- InGaZnO$_4$ in the amorphous phase, Zn atom (bonded to 4 O; 3.65 Å from the defect) at an O vacancy holding one H (charge +1; as H on metal; the missing O was bonded to 1 Ga and 2 Zn; nearest metals Zn at 1.9 Å, Zn at 2.1 Å, Ga at 2.1 Å, Zn at 2.8 Å and In at 3.3 Å): HSE06 on r²SCAN geometries (remark: such values missed their lab check; a learned potential made the glass; includes a lasting rearrangement of the glass) quadrupole coupling C_Q of ⁶⁷Zn -25.3 MHz